According to r²SCAN on r²SCAN+rVV10 geometries, a surface O atom (bonded to 3 Zr, and to Si of the adsorbate; 1.1 Å below the adsorbate-free surface's top heavy atom) beside intact adsorbed SiH2(NEt2)2 on monoclinic ZrO$_2$(-111) hydroxylated to 4.5 bridged OH groups/nm² (adsorbate coverage of 0.75 per nm²) (remark: a bond of the surface opens) has a Bader atomic charge q(O) in the electronic ground state of -1.51 e and a Bader charge of O with the core hole (hole charge included) of -0.92 e.

At the rev-vdW-DF2 level, the band of the skeletal bend at CH bonded to two C and Ru (mixed with the skeletal bend at CH bonded to two C and two Ru; antisymmetric Ru-C stretch of CH bonded to two C and Ru; the 4th highest in wavenumber of 4 such; one mode per cell) at the reacting site after the step RuCp2 → C10H9Ru* + H* (RuCp2 dissociates at a C-H bond of a ring) on adsorbate-free Ru(0001) (A$_{cell}$ = 1.0 nm²) (remark: not checked against measurements; the product may have lower forms) shows a per-cell infrared absorption intensity for light polarized normal to the surface of 0.0 km/mol.

According to hybrid DFT (HSE06), substitutional Y on the Ge site (YGe) in α-quartz germanium dioxide (charge +1, spin 1, about C1 symmetry, nucleus: O with 1 Ge at 1.70 Å and 1 Y at 2.01 Å, 3.03 Å from the atom with the most spin) (remark: a lower, rearranged state exists; the ground state is unsure) has an isotropic part of the ¹⁷O hyperfine tensor of -1.63 MHz, an anisotropic ¹⁷O hyperfine coupling constant b (A∥ = a + 2b) of -1.93 MHz, a ¹⁷O nuclear quadrupole coupling e²Qq/h of -5.29 MHz, a η$_Q$ of 0.17, an atomic spin population (Voronoi partitioning) of 0.021 electrons and a spin-up minus spin-down s occupation in the atom's PAW sphere of 0.001 electrons.

According to PBEsol on r²SCAN geometries, sodium interstitial in amorphous MoN (inserted into the largest voids, then relaxed, average over sites) (remark: not checked against measurements; a learned potential made the glass; the glass settled further at some sites) has a heat of solution relative to bulk Na of 0.15 eV.

According to hybrid DFT (HSE06), a Si vacancy near the interface of SiO2 on Si0.75Ge0.25(110) strained to Si (6.7 Å into the Si0.75Ge0.25 from interface 1, at a site bonded to 2 Ge + 2 Si) (remark: one site in one model; this method missed its lab check) has a thermodynamic charge-state transition energy (0/-1) from the valence band top of Si$_{0.75}$Ge$_{0.25}$ of 0.55 eV, an energy from the 0/-1 defect transition level up to the Si$_{0.75}$Ge$_{0.25}$ CBM of 0.35 eV, a (0/-1) charge transition level above the a-SiO$_2$ VBM of 4.37 eV, a separation between the amorphous SiO$_2$ conduction-band edge and the 0/-1 trap level, E$_C$ − E$_t$ of 3.10 eV, a thermodynamic charge-state transition energy (-1/-2) from the valence band top of Si$_{0.75}$Ge$_{0.25}$ of 0.82 eV and an energy from the -1/-2 defect transition level up to the Si$_{0.75}$Ge$_{0.25}$ CBM of 0.08 eV.

According to optB88-vdW//rev-vdW-DF2, MoO(CH$_2$CHCH$_2$)(a) → MoO(a) + CH$_2$CHCH$_2$(a) on the molybdenum (111) surface (remark: this method puts whole depositions too far uphill) has an energy of reaction with all species adsorbed separately of 0.13 eV.

According to rev-vdW-DF2, SiH3Cl adsorbed on Si-terminated tetragonal MoSi2(112) precovered with 4.0 N(CH3)2 per nm² (1.24 nm² cell) has a Bader net charge Q$_{ads}$ of -0.01 e, a change in work function due to adsorption of 0.24 eV and a largest harmonic frequency of the adsorbed species of 2194 cm^-1.

At the binary-encounter-Bethe (BEB) theory on G0W0 levels//ωB97X-D3(BJ) level, gaseous Mg(NEtMe)(OH) (name: (ethylmethylamido)(hydroxo)magnesium) (remark: not checked against measurements) shows a total electron-impact ionization cross section at 8 eV of 0.0634 Å², a total electron-impact ionization cross section at 10 eV of 0.505 Å², a total electron-impact ionization cross section at 12 eV of 1.22 Å², a total electron-impact ionization cross section at 15 eV of 2.97 Å², a total electron-impact ionization cross section at 20 eV of 6.59 Å² and a total electron-impact ionization cross section at 30 eV of 11.7 Å².